Computed values

When Sc on Hf's site in HfZrO4 [Pc] (polar orthorhombic phase, Hf and Zr in alternate (001) planes, charge +1, spin 1, about C1 symmetry, nucleus: Sc with 7 O at 2.08 to 2.25 Å, part of the defect, 2.15 Å from the atom with the most spin) is calculated with PBEsol on HSE06 geometries (remark: not checked against measurements; a lower, rearranged state exists; the sign means little, as η is near 1), the eQV_zz/h at the ⁴⁵Sc nucleus is 10.2 MHz.

When Hf on Al's site next to Sc on Al's site in wurtzite AlN [P63mc] (charge 0, spin 1/2, about C1 symmetry, nucleus: Sc with 4 N at 2.05 to 2.11 Å, part of the defect and with the most spin) is calculated with DD-PBE0 on HSE06 geometries (remark: not checked against measurements), the eQV_zz/h at the ⁴⁵Sc nucleus is 16.7 MHz.

We ran r2SCAN on HSE06 geometries on the Sc–Sc complex (Sc_Mg–Sc_Mg) in cubic magnesia [Fm-3m] (charge +1, spin 1/2, about D2h symmetry, nucleus: Sc with 6 O at 2.11 to 2.17 Å, part of the defect and with the most spin, mean of 2 alike) (remark: not checked against measurements) and found that its eQV_zz/h at the ⁴⁵Sc nucleus is 1.76 MHz.

We ran HSE06 on the Sc–C complex (Sc_Hf–C_O) in monoclinic hafnia (charge +2, spin 1/2, on the O site with 3 Hf at a mean 2.08 Å, about C1 symmetry, nucleus: Sc with 6 O at 2.04 to 2.24 Å and 1 C at 2.65 Å, part of the defect, 2.65 Å from the atom with the most spin) (remark: not checked against measurements; the sign means little, as η is near 1) and found that its eQV_zz/h at the ⁴⁵Sc nucleus is -20.3 MHz and its η is 0.99.

We ran PBEsol on HSE06 geometries on Sc on Al's site in α-Al2O3 [R-3c] (charge +1, spin 1/2, about C1 symmetry, nucleus: Sc with 6 O at 1.98 to 2.12 Å, part of the defect, 4.29 Å from the atom with the most spin) (remark: not checked against measurements) and found that its eQV_zz/h at the ⁴⁵Sc nucleus is -18.2 MHz.